With DFT-PBEsol, we obtain for trigonal ZnCdO2 in P3m1 (biaxially strained by -2.4% in the (0001) plane) a lowest optical-branch frequency at the BZ center (negative for an imaginary mode) of 55.37 cm⁻¹.
With GFN1-xTB (tight binding), we obtain for orthorhombic SiGe7 in Pmm2 (under +1.5% shear between [100] and [010]) an elastic strain energy of 0.467 meV/atom and a shearing stress (τ) of 0.414 GPa.
Calculations on rhombohedral Ge3Si7 in R3m (6 GPa) with Tersoff (force field) yield an average volume per atom of 19.6 Å³/atom.
Calculations on Al4Te2SeS in P3 with PET-MAD-S 1.6+D3(BJ) (machine-learned potential) yield an average volume per atom of 27.2 Å³/atom.
With rev-vdW-DF2, we obtain for Pb5Ge3O8 in Cm (at 1 GPa) a hole eff. mass (directional harmonic avg.) of 2.318 mₑ.
With DFT (r2SCAN), we obtain for orthorhombic WNbCN in Pmm2 (under +2.25% shear between [001] and [010]) a DOS within ~0.2 eV of EF of 0.105 states/eV per atom.
With DFT (r2SCAN), we obtain for hexagonal titanium monoxide in P63/mmc (remark: doubtful) a DOS within ~0.2 eV of EF of 0.117 states/eV per atom.
With DFT (LDA), we obtain for orthorhombic B4N3As in Pmm2 (remark: doubtful: it includes the strain energy of another functional's geometry) a formation energy of -0.39 eV per atom.